Calculated properties

Formula & Symmetry & System & Functional & Remark & Result & measured \\
\hline
TiNi$_2$Si & No. 194 & - & SCAN & - & E$_f$ -0.7 eV/atom & - \\
K$_2$BaMo$_2$O$_8$ & No. 166 & uniaxial [1$\bar{1}$00] strain of -2% & r2SCAN+D3(BJ)-ATM & - & computed lowest direct bandgap 5.024 eV & - \\
WRu$_2$Ni & No. 123 & - & r2SCAN-L & - & D(E) averaged from about 0.2 eV below to about 0.2 eV above E$_F$ 0.611 states/eV per atom; ⟨v$_F$⟩ 4.473 10⁵ m/s & - \\
Li$_5$Ag$_3$ & No. 65 & - & PET-OMat-S (machine-learned potential) & doubtful: it relaxed to a cell whose proportions differ from the given one's by over 8%; without LO-TO splitting & highest optical phonon frequency at Γ 387 cm^-1 & - \\
In$_4$Al$_2$NAs$_5$ & No. 6 & - & HSE06 & - & E$_f$ -0.3 eV/atom & - \\
diyttrium dioxide sulfide & No. 194 & - & HSE06 & - & computed band gap 4.0 eV & Y2O2S (P-3m1): band gap = 4.7 eV \\
VS2 & Pa-3 & - & PBEsol & - & frequency of the lowest Γ-point optical mode (negative values denote imaginary frequencies) -108.9 cm^-1 & - \\
PtPdCu$_6$ & No. 123 & - & HSE06 & - & D(E) averaged from about 0.2 eV below to about 0.2 eV above E$_F$ 0.279 states/eV per atom & - \\